ordered Hf<sub>0.5</sub>Zr<sub>0.5</sub>O<sub>2</sub> (No. 2), Ce<sub>Hf</sub> defect, an ordered alloy / HSE06 / d<sub>NN</sub>(Ce–O) at q = 0: 2.13 Å / off-center distance of the Ce dopant, charge state 0: 0.06 Å / d<sub>NN</sub>(Ce–O) at q = -1: 2.22 Å / off-center distance of the Ce dopant, charge state -1: 0.09 Å